First-principles data

DFT (r2SCAN) gives PbSiO4 [P2/c] a bulk modulus of 194 GPa.

DFT (PBEsol) gives Ni3In2Te2 [R-3m] a bulk modulus of 80 GPa.